r2SCAN+rVV10 predicts that AuAgC₄S₄O₁₂F₁₂ [C2/c] has a field gradient Vzz (Ag) of -4.53 ×10²¹ V/m² and a field gradient's asymmetry (Ag) of 0.02.